Calculated properties

According to harmonic transition-state theory on RPBE//rev-vdW-DF2, the reaction AlH3(N(CH3)3)* → AlH3* + N(CH3)3* on Al-terminated Al3Ti(110) precovered with 3.6 N(CH3)2 per nm² (1.4 nm² cell) (remark: getting through the layer probably has a higher barrier; no saddle, as the path falls straight to the products; may be too fast, as any rise to the separated fragments isn't counted) has a base-10 logarithm of the reaction probability per incident gas molecule at 300 °C, if not blocked by the layer of -11.9.

At the r2SCAN level, an O atom (bonded to 2 In and 1 Ga at 1.84 to 2.15 Å) in amorphous In-Ga-Zn-O (In:Ga:Zn = 3:2:1) (defect-free, quenched sample 3) (remark: such values missed their lab check; a learned potential made the glass) shows a C_Q(¹⁷O) of 4.60 MHz and a quadrupolar asymmetry parameter ηQ of 0.31.

According to PBEsol, P atom adsorption on the (111) surface of copper in Fm-3m (unreconstructed, with the A step (close-packed, with a square microfacet), on the vicinal (557) surface with terraces 12.4 Å wide, one P per 7.6 Å of step, with P in the terrace's middle, in an fcc hollow, bonded to 3 Cu of the terrace) (remark: converged only to about 0.04 eV) has a work-function shift Δφ with respect to the clean surface of 0.16 eV.

According to ωB97M-V//r2SCAN+rVV10, the etch step (*O)2SiF2 + HF(g) + NH3(g) → (*O)SiF3 + *OH + NH3(g) (HF breaking the Si-O back bond, with NH3 as the proton's relay; once the site has reacted with 1 HF) on hydroxylated α-cristobalite SiO2(101) with 4.9 single silanols per nm² (1.63 nm² cell) (remark: not checked against measurements) has a ΔE (separated reactants → separated products) of -0.35 eV, an E_rxn at the best site found, isolated reactants to isolated products of -0.43 eV, a reaction energy from the separated reactants to the adsorbed products, before desorption of -1.02 eV and a desorption energy of the gaseous reaction product of 0.68 eV.

At the harmonic transition-state theory on r2SCAN+rVV10//rev-vdW-DF2 level, the reaction Al(CH3CH(CH2)CH3)3* → Al(CH3CH(CH2)CH3)2* + CH3CH(CH2)CH3* on Al/Ni-terminated NiAl(110) precovered with 3.0 (EtCp) per nm² (1.64 nm² cell) (remark: the same calculation in rev-vdW-DF2 missed its lab check on clean surfaces' barriers; only an estimate, as no saddle converged; may be too fast, as any rise to the separated fragments isn't counted) shows a log10(kf/s⁻¹) at 200 °C of -21.4, a log10(kf/s⁻¹) at 300 °C of -15.7, a log10(kf/s⁻¹) at 400 °C of -11.7 and a base-10 logarithm of the reaction probability per incident gas molecule at 300 °C, if not blocked by the layer of -26.4.

At the HSE06 on r2SCAN geometries level, an In atom (bonded to 5 O; 2.86 Å from the defect) at interstitial H (charge +1; as a hydroxyl; nearest metals Zn at 2.2 Å, In at 2.4 Å, In at 2.6 Å, Ga at 2.6 Å and In at 2.9 Å) in amorphous In-Ga-Zn-O (In:Ga:Zn = 3:1:1) (remark: such values missed their lab check, which had only other elements; a learned potential made the glass) shows a ¹¹⁵In C_Q of 166 MHz.

At the HSE06 level, the Zn(La) defect in A-type lanthanum sesquioxide (charge 0, spin 1/2, about Cs symmetry) (remark: a lower, rearranged state exists) shows a combined contribution of all lanthanum atoms to the net spin magnetisation of -0.01 electrons, a combined contribution of all oxygen atoms to the net spin magnetisation of 1.01 electrons and a combined contribution of all zinc atoms to the net spin magnetisation of 0.00 electrons.

According to DD-PBE0 on HSE06 geometries, a nearest-neighbor Al(Ga)–Ti(Ga) pair in monoclinic gallium sesquioxide (charge 0, spin 1/2, on the Ga site with 6 O at a mean 2.00 Å and the Ga site with 6 O at a mean 2.00 Å, about C1 symmetry, nucleus: Ga with 4 O at 1.83 to 1.87 Å, 3.29 Å from the atom with the most spin) (remark: the sign means little, as η is near 1) has a nuclear quadrupole coupling constant (NQCC) of gallium-69 of 15.6 MHz.

At the r2SCAN+rVV10 level, a gain peak (mostly the C-C stretch of CH bonded to two C and Ru) in the infrared difference spectrum (after less before, reacting groups only, field normal to the surface, 20 cm-1 line width) of the step RuCp2 → C10H9Ru* + H* (RuCp2 dissociates at a C-H bond of a ring) on Ir(111) with a (2×2) O adlayer at quarter-monolayer coverage in fcc hollows (1.0 nm² cell) (remark: not checked against measurements; the product may have lower forms) shows a gain in integrated IR intensity per cell, taken as that of one line of matching height of 3.9 km/mol.

At the CCSD(T) with measured sublimation enthalpies and rev-vdW-DF2's formation energy of the solid level, the reaction 2 NiCp2(g) + 3/2 [AlCl3]2(g) + 13/2 H2(g) → Ni2Al3(s) + 4 CpH(g) + 9 HCl(g) shows an enthalpy of reaction at 298 K of 8.01 eV.

According to BEEF-vdW on rescaled rev-vdW-DF2 geometries, Ir substituting for one Ta atom at a depth of 1.2 Å in Si-terminated TaSi2(10-12) (remark: the same calculation in rev-vdW-DF2 missed its lab check on pure metals) has an energy to replace one tantalum atom with iridium using the elemental solids as reservoirs of 0.02 eV and a segregation energy ΔE_seg referenced to a like site 4.2 Å beneath the surface (negative values favour this site) of -1.07 eV.

According to r2SCAN, a Ga atom (bonded to 5 O; 3.70 Å from the defect) at an O vacancy (charge 0; the missing O was bonded to 3 In and 1 Zn; nearest metals In at 2.0 Å, Zn at 2.4 Å, In at 2.5 Å, In at 2.5 Å and In at 3.0 Å) in amorphous In-Ga-Zn-O (In:Ga:Zn = 1:3:6) (remark: such values missed their lab check; a learned potential made the glass; it may ionize in a larger cell) has a ⁷¹Ga NMR quadrupolar coupling parameter C_Q of -25.4 MHz and a quadrupolar asymmetry parameter ηQ of 0.03.

According to r2SCAN+rVV10, wurtzite AlN co-doped with Ca on 2.08% of cation sites and O on 2.08% of anion sites (stress-free, one quasi-random Al47CaN47O cell, uniform polarization reversal through the layered hexagonal structure) (remark: not checked against measurements) has an energy barrier for polarization reversal of 218.7 meV per formula unit, an energy of the switched state relative to the initial state, with the dopant sites unchanged of 0.0 meV per formula unit and a spontaneous polarization Ps (half the switched charge along c) of 132.0 μC/cm2.

At the HSE06 on r2SCAN geometries level, phosphorus on the gallium sublattice at the As-core 30° Shockley partial dislocation in gallium monoarsenide in F-43m (Burgers vector 1/6⟨112⟩, line along ⟨110⟩, glide plane (111), core structure: glide set, with its core atoms paired along the line, one defect per 16.0 Å of line) (remark: not checked against measurements) shows a most stable charge state at the dislocation core with the Fermi level at mid-gap of 0.00 e, a stable q (bulk site, EF − EV = Eg/2) of 2 e, a +2/0 charge-state transition energy at the dislocation core, referenced to the bulk valence band edge of 0.33 eV, a 0/-2 charge-state transition energy at the dislocation core, referenced to the bulk valence band edge of 0.86 eV, a bulk defect level (+2/+1) above Ev of 0.74 eV and a bulk defect level (+1/0) above Ev of 0.89 eV.

At the r2SCAN on HSE06 geometries level, a nearest-neighbor B(Al)–B(Al) pair in aluminium nitride (charge -1, spin 1/2, about C1 symmetry, nucleus: N with 1 B at 1.58 Å and 3 Al at 1.91 to 1.92 Å, 1.58 Å from the atom with the most spin) (remark: this charge is never the stable one; in a test radical the isotropic part was over 25% off the all-electron value) shows an isotropic part of the nitrogen-14 hyperfine tensor of 16.5 MHz and a ¹⁴N anisotropic hyperfine constant b (A∥ = a + 2b) of 2.08 MHz.

At the DD-PBE0 level, substitutional Cl at the O site in a-InGaZnO with In:Ga:Zn = 1:2:1 (mean over sites) (remark: a learned potential made the glass; not checked against measurements; a lower hop is often missed; one hop doesn't show how mobile it is) shows a lowest Em for one Cl hop, q = +1 of 2.16 eV.

According to r2SCAN on HSE06 geometries, a nearest-neighbor Li(Zn)–Mg(Zn) pair in indium gallium zinc oxide in P2/m (Ga and Zn ordered in rows, charge 0, spin 1/2, about C1 symmetry, nucleus: Mg with 5 O at 1.97 to 2.17 Å, part of the defect, 4.1 Å from the atom with the most spin) has a magnesium-25 quadrupole coupling constant eQV_zz/h of -2.54 MHz and a Voronoi spin population of the atom of 0.000 electrons.

At the PBEsol on r2SCAN geometries level, an extra Ir atom in borophosphosilicate glass with three B and two P to 14 Si (charge +2, Fermi level at mid-gap, mean over cells' lowest sites) (remark: not checked against measurements; the glass is a bond-switching model) shows a dissolution energy relative to bulk Ir of 7.58 eV and an E_sol vs. isolated Ir atom of -0.80 eV.

At the r2SCAN on HSE06 geometries level, Co on Ti's site in rutile TiO2 in P42/mnm (charge -1, spin 2, about D2h symmetry, nucleus: O with 3 Ti at 1.94 to 1.99 Å, 4.5 Å from the atom with the most spin, mean of 2 alike) (remark: the ground state is unsure) shows a Voronoi spin population of the atom of 0.005 electrons.

At the r2SCAN+rVV10 level, a single B adatom on Ta(100) shows an adatom–Ta bond length (shortest) at the most stable site of 2.29 angstrom, a height above the topmost atom of the clean surface at the most stable adsorption site of 0.77 angstrom, a Bader charge at the preferred adsorption site of -1.54 e and a magnitude of the adatom's Hirshfeld magnetic moment (spin only) at the lowest-energy site of 0.00 Bohr magnetons.

According to PBEsol at r2SCAN's lattice, interstitial Mg in diamond cubic Si in Fd-3m (charge +1, Td symmetry) (remark: may depend on the cell's size and k-points) has a ⟨d(Mg–Si)⟩ over 4 Si neighbors of the defect Mg of 2.512 angstrom.

According to RPBE + transition-state theory with a kT/h prefactor, a Si3≡Si• dangling bond near the HfO2/Si(001) interface (0.7 Å into the Si from interface 2, the lower (001) face of Si against HfO2, total charge 0, reaction: Si-H → H in one of that atom's back bonds) (remark: one path at one site in one model; the same calculation in HSE06 missed its lab check) has a log10 kf (kf in s⁻¹, ZPE-corrected) at 125 °C of -1.1 and a log10 kf (kf in s⁻¹, ZPE-corrected) at 400 °C of 4.8.

According to r2SCAN, a Si vacancy near the interface of Hf0.5Zr0.5O2/SiO2 on Si(001) (1.7 Å into the Si from interface 1, the upper (001) face of Si against SiO2, at a site bonded to 4 Si) (remark: one site in one model; a nearby site is lower; a lower state of another sort isn't counted; the defect moves or rebonds away from this site; includes a wider rearrangement of the stack; the same calculation in HSE06 missed its lab check) has a U_eff (q = 0) of 1.45 eV.

At the r2SCAN level, Ta substituting for Ti at the (113) twin boundary in C54 TiSi2 (substituting for Ti 0.5 Å from the boundary plane, one solute atom per 0.72 nm², with a the shortest axis and c the longest) (remark: not checked against measurements) shows an E_seg vs. substitutional solute in bulk TiSi2 (E_seg < 0: segregation favored) of 0.19 eV.